Computed values

Calculations on PbLa7GaAl7O24 (#1) with r2SCANh yield a heat of formation of -3.4 eV atom⁻¹.
Calculations on ordered CuIn0.5Al0.5Te2 (#121) with HSE06+D3 yield a theoretical direct band gap of 1.34 eV and a density of 5.87 g/cm3.
Calculations on NbMn2Co4Sb4 (P4/mmm) (double counting: fixed, kelvin: 600) with r2SCAN+DMFT at 600 K with a fixed double counting yield a share of the density of states projected onto magnetic ions at the poorer gap edge in dynamical mean-field theory (0 if there is no gap or a wide band sets it) of 0.00 %.
Calculations on Ag2BeSiSe4 (#82) with r2SCAN+rVV10 yield a bulk elastic modulus of 64 GPa.